Computed values

compound, case, theory, remark, position of the maximum in the electron ionisation cross-section [eV]
gaseous GeH4, name: germane, binary-encounter-Bethe (BEB) theory on Hartree-Fock orbitals with an ωB97M-V threshold, not checked against measurements, 58